1. NaAlSiO4 in I-4: GGA-PBEsol Voigt–Reuss–Hill shear modulus 33.56 GPa, VRH Young's modulus 84.19 GPa, C11 107.3 GPa, C12 21.56 GPa, C13 42.59 GPa [experimental value: NaAlSiO4 (nepheline, P63): shear modulus = 31.2 GPa (natural mineral, Vishnevya Mts), Young's modulus = 77.4 GPa (natural mineral, Vishnevya Mts)]